DFT results

## monoclinic HfO2 (space group P21/c), As on O's site, threefold O site, charge -1, As relaxed off the site, no free-carrier scattering, 1e20 defects/cm³
PBEsol (partly with r2SCAN force constants) + T-matrix and Boltzmann transport results
remark: the same calculation in r2SCAN missed its lab check on dopants that give free carriers; the host's anharmonic force constants fit less well than usual
mean phonon-defect scattering rate from the mass change alone (1.5 THz): 0.19 ns⁻¹
mean phonon-defect scattering rate from the mass change alone (2 THz): 0.82 ns⁻¹
mean phonon-defect scattering rate from the mass change alone (3 THz): 21 ns⁻¹
mean phonon-defect scattering rate from the mass change alone (4 THz): 13 ns⁻¹
mean phonon-defect scattering rate from the mass change alone (6 THz): 26 ns⁻¹
mean phonon-defect scattering rate from the mass change alone (8 THz): 45 ns⁻¹

## triply charged cation [Co(C3H4N2)(H2O)5]³⁺ in water, octahedral, singlet, ligand bound by 1 ring N, protonated at ring N; ligand, in any protonation state: pyrazole
ωB97M-V/SMD//B3LYP-D4 with no outer waters results
Wiberg bond order from Co to the ligand's ring N: 0.47
lowest Wiberg bond order from Co to water: 0.30
highest Wiberg bond order from Co to water: 0.36

## an isolated pair of neutral Sr and Y atoms, lowest electronic state found, relative to the separate atoms
scalar-relativistic LDA results
remark: not checked against measurements
interaction energy (0.3 Å apart): 9292.0 eV
interaction energy (0.35 Å apart): 6192.7 eV
interaction energy (0.4 Å apart): 4331.1 eV
interaction energy (0.45 Å apart): 3168.6 eV
interaction energy (0.5 Å apart): 2283.1 eV
interaction energy (0.6 Å apart): 1235.4 eV

## gas-phase reaction SbCl3(SMe2) → SbCl3 + Me2S
a collision-limit estimate on CCSD(T)//PBE0-D3(BJ) results
remark: not checked against measurements; at the collision or kT/h limit
log10 of an upper bound on the high-pressure rate constant in s⁻¹ (200 °C): 13.0

## borophosphosilicate glass with three B and two P to 14 Si (modelled as Si28B6P4O75), reaction P=O + H2O → P(OH)-OH of one molecule with one P=O bond, at one 1.45 Å bond picked as typical, with the attacked P bonded to O at 1.45, O at 1.57, O at 1.57 and O at 1.58 Å, and the double bond's O to P at 1.45 Å, the 2nd of 2 such, at the transition state
r2SCAN+rVV10 results
remark: the glass is a bond-switching model
imaginary wavenumber with the rest of the glass held still: 1069 cm-1
distance from the attacked P to the double bond's O: 1.54 Å
distance from the attacked P to the molecule's O: 2.03 Å
distance from the molecule's O to the transferred H: 1.28 Å
distance from the double bond's O to the transferred H: 1.18 Å

## SiBr2 adsorbed on Si-terminated tetragonal MoSi2(112)
r2SCAN+rVV10//rev-vdW-DF2 results
remark: the same calculation in rev-vdW-DF2 missed its lab check
adsorption energy (negative if bound): -2.57 eV
formation energy (against HBr(g), SiH4(g) and H2(g)): -2.52 eV

## bare (110) face of molybdenum, reaction Mo(NtBu)2(NMe2)2 → Mo(NtBu)2(NMe2)* + NMe2* (Mo(NtBu)2(NMe2)2 = bis(tert-butylimido)bis(dimethylamido)molybdenum) at a full inhibitor layer of ethanol (bound by EtOH → C2H5O* + ½ H2; 5.9 per nm²), less one molecule per cell,, 1.54 nm² cell
r2SCAN+rVV10 results
remark: not checked against measurements; a product has no bond to the surface, and might desorb; the inhibitors move aside, over an unknown barrier; the reference layer relaxed to a lower form
reaction energy (from the separated reactants to the adsorbed products): 0.06 eV

## aqueous-phase HCl attack cleaving the Ge–N linkage of the Ge(OH)3-NH2 cluster representing an oxidized germanium nitride surface, 3 further explicit waters, etchant at 1 mol/L, its parts already together, associative path
ωB97M-V/SMD//B3LYP-D4 results
remark: this method missed its lab check; the change with temperature is unreliable
Gibbs energy barrier at 80 °C (largest rise from the reactants or any minimum reached first, even off the path): 35.4 kJ/mol
log10 of the Eyring rate per bond in s⁻¹ (80 °C, 1 mol/L of preassociated etchant): 7.6

## gaseous NbFCl⁺, triplet, cation of: chlorofluoroniobium
ωB97X-D3(BJ) results
harmonic wavenumber (mode 1 of 3 in ascending order): 94 cm-1
harmonic wavenumber (mode 2 of 3 in ascending order): 483 cm-1
harmonic wavenumber (mode 3 of 3 in ascending order): 767 cm-1

## gas-phase reaction Se(NMe2)2 + NH3 → Se(NH2)(NMe2) + HNMe2
PBE0-D3(BJ)//ωB97M-V results
remark: not checked against measurements; the barrier from the reactants' complex may be much higher
activation enthalpy at 298 K (one step, from separated reactants): 125.9 kJ/mol

## cubic diamond (carbon), point defect Al_{i}, charge +2, 1 unpaired electron, no free-carrier scattering
HSE06 (partly with r2SCAN force constants) + T-matrix and Boltzmann transport results
remark: the same calculation in r2SCAN missed its lab check on dopants that give free carriers; leaves out scattering by the defect's spin or reorientation; from a small supercell, whose images affect the defect strongly
lattice thermal conductivity at 300 K (1e17 defects/cm³): 2590 W/(m K)
lattice thermal conductivity at 300 K (1e18 defects/cm³): 2410 W/(m K)
lattice thermal conductivity at 300 K (1e19 defects/cm³): 1580 W/(m K)
lattice thermal conductivity at 300 K (1e20 defects/cm³): 662 W/(m K)

## gas-phase abstraction Nb((CH3)3CN)(N(CH3)2)3 + H → Nb((CH3)3CN)(CH3NCH2)(N(CH3)2)2 + H2
r2SCAN-D4//ωB97X-D3(BJ) results
remark: the same calculation in ωB97M-V missed its lab check on transition metals' reaction enthalpies
reaction enthalpy at 298 K: -76.3 kJ/mol

## SiClCH3(ads) on TiSi2(021) (C49 structure, Si termination, a < c < b)
rev-vdW-DF2 results
net Bader charge on the adsorbate: 0.00 e
work function change on adsorption (one adsorbate per 1.36 nm²): -0.17 eV
highest harmonic wavenumber of the adsorbate: 3040 cm-1

## normal Hf-O bond near the interface of a-HfO2 on a-In2O3, 1.5 Å into the amorphous HfO2 from interface 2, total charge 0, reaction: among the atoms of Hf-O + H2, a step that breaks In-O, In-O, In-O, In-O, In-O, O-Hf and H-H and forms In-O, In-O, In-O, In-O, In-O, In-O, In-O, O-H and O-H
RPBE + transition-state theory with a kT/h prefactor results
remark: one path at one site in one model; a more direct path may be much lower; an end point may not be fully relaxed; may include a change elsewhere in the stack; more than one step, with one saddle converged; not checked against measurements
log10 of the zero-point-corrected forward rate per second (at 125 °C): 3.5
log10 of the zero-point-corrected forward rate per second (at 400 °C): 7.6

## gas-phase dissociative electron attachment e⁻ + SiF4(NHMe2) → SiF3(NHMe2)⁻ (as loosely held pieces) + F
r2SCAN-D4//ωB97X-D3(BJ) results
remark: not checked against measurements
thermochemical threshold energy at 0 K: 4.87 eV

## Sc in place of Al paired with Sc in place of Al at the 180° domain wall on (21-30) in wurtzite AlN, an IDB* with a kink every 2½ cells, whose step moves those kinks, charge 0, defect at (0.333, 0.667, 0) and (-0.667, -0.333, 0) of the non-polar parent's cell, one defect per 123 Å² of wall
PBEsol on r2SCAN+rVV10 geometries results
remark: not checked against measurements
binding energy to the wall (positive if they attract): 0.069 eV
size of its energy difference between the two domains: 0.000 eV

## W(110) surface covered by half a monolayer of oxygen on triply coordinated sites in a (2×1) pattern, inhibitor layer of (dimethylamino)trimethylsilane (bound by SiMe3(NMe2) → SiC3H9* + C2H6N*), 1.70 nm² cell
RPBE//r2SCAN+rVV10 results
remark: r2SCAN+rVV10 missed its lab check on layers' densities and losses; sensitive to the site
reaction energy per added molecule (from 0 to 0.6 per nm²): 0.16 eV
reaction energy per added molecule (from 0.6 to 1.2 per nm²): 0.70 eV
reaction energy per added molecule (from 1.2 to 1.8 per nm²): 2.60 eV

## wurtzite AlN with Lu on 50% of the cation sites, stress-free, one quasi-random Al24Lu24N48 cell
DFT-PBEsol results
longitudinal sound speed along c at open circuit: 5.40 km/s

## CH3 on an unpassivated Ge(100) wafer surface, p(2×2) with buckled dimers, coverage 0.78 per nm², intact
r2SCAN+rVV10 results
remark: this method missed its lab check
adsorption energy (negative if bound): -2.44 eV

## TiN(001)/P4mm-PbTiO3(001)/TiN(001) capacitor under short-circuit boundary conditions, 17 cation planes thick, ending in TiO2, rock-salt TiN strained to fit the film, abrupt single-domain model
r2SCAN+rVV10 results
remark: not checked against measurements; the electrode is strained by up to 8.1%
out-of-plane strain in the film's middle (relative to the bulk at the same in-plane lattice): -1.5 %

## non-crystalline InGaZnO4 formed by cooling at 3 kelvin per picosecond, O atom (bonded to 1 In, 1 Ga and 1 Zn at 1.87 to 2.12 Å), defect-free, quenched sample 3
DFT (r2SCAN) results
remark: such values missed their lab check; a learned potential made the glass
quadrupole coupling C_Q of ¹⁷O: 3.36 MHz
field-gradient asymmetry η: 0.40

## gaseous Ga(SiH3)⁺, doublet, cation of: (silyl)gallium
ωB97X-D3(BJ) results
zero-point energy: 0.642 eV
lowest harmonic wavenumber: 196 cm-1
highest harmonic wavenumber: 2311 cm-1

## O-site vacancy in a stack of orthorhombic Hf0.5Zr0.5O2 between two TiN(111) contacts with O added at an areal density of 5.6 nm⁻², 6.2 Å from the electrode's outer plane at interface 2, in the orthorhombic Hf0.5Zr0.5O2, at a site bonded to 2 Hf + 1 Zr, 6.3×10¹³ per cm²
LAK results
remark: one site in one model; the oxide holds a little charge at the Fermi level
charge state at the electrode's Fermi level: 0.00 e

## tetragonal P42/nmc phase of Hf0.5Zr0.5O2 with 3.12% of the O sublattice left vacant without charge compensation, clamped to the polar phase's (111) plane at -2% biaxial strain, in its own lowest orientation, one quasi-random Hf16Zr16O62 cell
HSE06 on r2SCAN+rVV10 geometries results
remark: not checked against measurements; the tetragonal cell is distorted, and is tetragonal only on average; the atoms moved further after the cell was relaxed, which leaves some stress
theoretical band gap (counting any defect levels): 1.87 eV

## gallium arsenide (space group No. 216), ordered Ge-for-Ga substitution (1 per 8 Ga sites), neutral Ga7GeAs8 cell of symmetry F-43m, in tension along [111], other stresses relaxed
DFT (r2SCAN) results
distance between the Ga-As neighbours that the load stretches most (at 0% tensile strain): 2.468 Å
distance between the Ga-As neighbours that the load stretches most (at 1% tensile strain): 2.482 Å
distance between the Ga-As neighbours that the load stretches most (at 2.5% tensile strain): 2.506 Å
distance between the Ga-As neighbours that the load stretches most (at 5% tensile strain): 2.551 Å
distance between the Ga-As neighbours that the load stretches most (at 7.5% tensile strain): 2.604 Å
distance between the Ga-As neighbours that the load stretches most (at 10% tensile strain): 2.669 Å

## a 2-atom Ru cluster on Si(110), with one H on each top Si atom, lowest form found, including any reaction with the surface
r2SCAN+rVV10 results
remark: this method missed its lab check; it reacts with the surface, and a lower structure may well be missing
binding energy per atom against isolated adatoms (positive if bound): 0.55 eV
energy per atom relative to the bulk metal: 1.63 eV
binding energy per atom against free atoms (positive if bound): 5.04 eV

## CH3C(N)(O)N_ads on copper (111)
RPBE//rev-vdW-DF2 results
remark: the same calculation in rev-vdW-DF2 missed its lab check
formation energy (against CH4(g), NH3(g), H2O(g) and H2(g)): 7.85 eV

## trimolybdenum silicide (space group No. 223), point defect W_{Mo}
DFT (r2SCAN) results
remark: not checked against measurements
formation energy relative to that of W's most stable site (extreme Mo-rich limit, where a native defect costs no energy): 0.38 eV
formation energy relative to that of W's most stable site (extreme Si-rich limit, where a native defect costs no energy): 0.00 eV
formation energy relative to that of W's most stable site (chemical potentials midway between their two extremes): 0.00 eV

## BOH(ads) → OH(ads) + B(ads) on the Ru(0001) surface
harmonic transition-state theory on rev-vdW-DF2 results
remark: this method missed its lab check on barriers
log10 of the forward rate constant in s⁻¹ (200 °C): -7.7
log10 of the forward rate constant in s⁻¹ (300 °C): -4.3
log10 of the forward rate constant in s⁻¹ (400 °C): -2.0
log10 of the backward rate constant in s⁻¹ (300 °C, per site at unit coverages): 5.6

## gas-phase dissociative ionization e⁻ + Cu(OiPr) → Cu + OiPr⁺ (rearranged) + 2 e⁻
r2SCAN-D4//ωB97X-D3(BJ) results
remark: not checked against measurements
thermochemical threshold energy at 0 K: 8.33 eV

## cubic rocksalt (B1) Ga0.75Sc0.25N with 16.7% aluminum substitution on the cation sublattice, stress-free, one quasi-random Ga28Sc12Al8N48 cell
DFT-PBEsol results
lattice constant a: 4.266 Å

## reaction Ni(dmap)* → Ni(CH3N(CH3)CH2C(CH3)O)* + H* on Ni(111), dmap: 1-dimethylamino-2-propoxide
harmonic transition-state theory on RPBE//rev-vdW-DF2 results
log10 of the forward rate constant in s⁻¹ (200 °C): 4.9
log10 of the forward rate constant in s⁻¹ (300 °C): 6.4
log10 of the forward rate constant in s⁻¹ (400 °C): 7.5
log10 of the backward rate constant in s⁻¹ (300 °C, per site at unit coverages): 4.5